First-principles data

PBE+D3(BJ) gives MoWSe$_{3}$Te (space group P3m1) (-2.4% axial strain in the [0001] direction) a mean atomic volume of 20.4 A^3/atom.
DFT-LDA predicts that GaGe$_{2}$SbTe$_{5}$ (space group P3m1) has a mean atomic volume of 27.0 A^3/atom.
PBE+D3(BJ) predicts that SnPt2S6 (space group P-31m) (+1% biaxial strain in the (0001) plane) has a mean atomic volume of 20.3 A^3/atom.
MACE-MPA-0 (machine-learned potential) predicts that Ni$_{2}$La$_{2}$I (space group P$\bar{6}$m2) (under biaxial strain of -2.25% in the (11$\bar{2}$0) plane) has a mean atomic volume of 26.1 A^3/atom.